GeIrSe [No. 4]; r2SCAN; r2SCAN gap without the coupling: 0.96 eV
Zn2(BO3)Cl [No. 167]; r2SCAN; r2SCAN gap without the coupling: 4.15 eV
KNa2TlI4 [No. 10]; r2SCAN; r2SCAN gap without the coupling: 3.56 eV
NaCa2GaF8 [No. 65]; r2SCAN; r2SCAN gap without the coupling: 7.18 eV